Within HSE06 hybrid DFT, an O vacancy near the interface of nitrided SiO2 on 4H-SiC(11-20) (5.3 Å into the amorphous SiO2 from interface 1, at a site bonded to 2 Si) (remark: one site in one model; shallow levels aren't counted) is found to have an energetically favoured defect charge q throughout the energy gap of 4H-SiC of 0.00 e.